First-principles data

Formula, Symmetry, System, Functional, Remark, Result
Sr2PtCu, P63/mmc, -1.5% biaxial strain in the (0001) plane, HSE06, -, density of states N(E) averaged over approximately EF ± 0.2 eV 0.662 states/eV per atom; elastic strain energy 3.353 meV per atom; ⟨σ∥⟩ (tension positive) -1.207 GPa
rhombohedral ZrTe2, R-3m, -, rSCAN, -, density of states N(E) averaged over approximately EF ± 0.2 eV 0.230 states/eV per atom
cubic MgTaCu4, F-43m, -, optB88-vdW, -, density of states N(E) averaged over approximately EF ± 0.2 eV 0.720 states/eV per atom
trigonal Mn3Fe2Pt, P3m1, -, PBEsol, not the ground state; doubtful, density of states N(E) averaged over approximately EF ± 0.2 eV 1.234 states/eV per atom; near-EF spin polarization 1.51 %; polycrystalline shear modulus in the Voigt-Reuss-Hill approximation 139.8 GPa; VRH Young's modulus 347.2 GPa; elastic stiffness constant C11 478.8 GPa; elastic stiffness constant C12 137.9 GPa
MnPdNi5, Imm2, -, PBEsol, -, density of states N(E) averaged over approximately EF ± 0.2 eV 1.354 states/eV per atom; near-EF spin polarization -58.30 %; largest on-site spin moment 3.343 μB
D022 VAl3, I4/mmm, "+2% biaxial strain in the (110) plane, other dimensions held", LDA, -, density of states N(E) averaged over approximately EF ± 0.2 eV 0.262 states/eV per atom; avg. Fermi velocity vF 1.992 10⁵ m/s; elastic strain energy 11.70 meV per atom; ⟨σ∥⟩ (tension positive) 6.423 GPa
Ni7Cd, Fm-3m, on the lattice of Ni7Zn, PBEsol+SOC, -, density of states N(E) averaged over approximately EF ± 0.2 eV 1.250 states/eV per atom; largest on-site spin moment 0.463 μB; maximum absolute m_orb over all atomic sites 0.038 μB
hexagonal Ti4PbSiC2, P-6m2, -, MS1, -, density of states N(E) averaged over approximately EF ± 0.2 eV 0.401 states/eV per atom
hexagonal IrSn8, P-62m, -, HSE06, -, density of states N(E) averaged over approximately EF ± 0.2 eV 0.417 states/eV per atom
V2CrFe, Fm-3m, +1.5% shear strain between [110] and [001], WC, -, density of states N(E) averaged over approximately EF ± 0.2 eV 0.499 states/eV per atom; avg. Fermi velocity vF 2.790 10⁵ m/s
rhombohedral FeIr4Si2, R-3m, -, PBEsol, -, density of states N(E) averaged over approximately EF ± 0.2 eV 0.503 states/eV per atom; near-EF spin polarization -25.21 %; largest on-site spin moment 2.898 μB; E_MAE (easy axis > 0) 0.168 meV per atom; Ku 1.955 MJ/m³; element-resolved orbital moment for the most magnetic element 0.103 μB
Ta3Sn, Pm-3n, -, SG4, -, density of states N(E) averaged over approximately EF ± 0.2 eV 1.135 states/eV per atom